Computed values

crystal & space group & method & remark & highest optical phonon frequency at Γ [1/cm] \\
\hline
Ga2TeSe & P63mc & r2SCAN+D3(BJ) & without LO-TO splitting & 299 \\
CdSb$_2$ & P$\bar{3}$m1 & DFT-PBEsol & without LO-TO splitting & 138 \\
Sc3Ag2In & P4/mmm & DFT-PBEsol & without LO-TO splitting & 217 \\
AsAt$_3$ & R$\bar{3}$ & HSE06+D3(BJ) & without LO-TO splitting & 191 \\
LiZr$_4$TiGe$_4$ & P4/m & DFT-PBEsol & without LO-TO splitting & 377 \\
VRuNiSi$_3$ & R3m & PET-OMat-S (machine-learned potential) & without LO-TO splitting & 332 \\
Ba$_2$Au$_3$Al$_4$As & P$\bar{4}$m2 & PET-MAD-S 1.6 (machine-learned potential) & without LO-TO splitting & 262 \\
CuAlTe$_2$ (copper aluminum ditelluride) & R3m & AM05 & without LO-TO splitting & 368 \\